crystal, space group, method, electron effective mass m* [m0]
hexagonal mercury titanium iodide HgTiI₃, P6̄c2, r2SCAN+U+rVV10, 3.60
orthorhombic Sn₂TeSe, Pmc2₁, r2SCAN+rVV10, 0.20
monoclinic potassium palladium scandium oxide K₃PdSc₂O₆, C2/m, DFT-r2SCAN, 22.00
monoclinic copper palladium bromide CuPdBr₆, C2/m, r2SCAN+rVV10, 1.50
monoclinic AgRb₂SbS₄, P2₁/c, r2SCAN+rVV10, 0.50
Rb3Mn2H9, R-3c, DFT-r2SCAN, 13.00
rhombohedral potassium thallium aluminum fluoride K₂TlAl₃F₁₂, R3̄m, DFT-r2SCAN, 1.80
rhombohedral MoNa₃O₃F₃, R3, DFT-r2SCAN, 3.50
orthorhombic sodium barium molybdenum oxide Na₂Ba₄Mo₂O₁₁, Amm2, DFT-r2SCAN, 2.30
monoclinic sodium strontium thorium oxide Na₂SrThO₄, P2/m, DFT-r2SCAN, 0.50
monoclinic C₁₀H₁₄N₂O₆, C2, r2SCAN+rVV10, 5.80
monoclinic MgGeBr₄, C2/m, r2SCAN+rVV10, 0.50
monoclinic Eu₃B₂O₆, C2/c, DFT-r2SCAN, 0.72
triclinic C₆H₈Br₂HgN₂, P1̄, r2SCAN+rVV10, 4.60
Ba4Re2O9(BO3), Cm, DFT-r2SCAN, 2.80
Li4RhHfO6, C2, DFT-r2SCAN, 8.30